1. ordered Ta<sub>0.25</sub>Nb<sub>0.75</sub>C (space group Pm-3m): PBE (remark: doubtful: the k-mesh, or the interpolation on it, may be too coarse) DOS within ~0.4 eV of E<sub>F</sub> 0.349 states/eV per atom
2. HfSe<sub>6</sub>TiZr (space group P3m1), neutral Hf vacancy defect (Vac<sub>Hf</sub>), 36-atom supercell: LDA (remark: doubtful: the average over energy may be far from the value at the Fermi level itself, and can even change the other way) DOS within ~0.4 eV of E<sub>F</sub> 0.426 states/eV per atom
3. AuGa (space group C2): r²SCAN (remark: doubtful: the k-mesh, or the interpolation on it, may be too coarse) DOS within ~0.4 eV of E<sub>F</sub> 0.241 states/eV per atom
4. CoPtSi4 (space group R-3m), neutral Co-on-Pt antisite, 24-atom cell: PBE DOS within ~0.4 eV of E<sub>F</sub> 0.250 states/eV per atom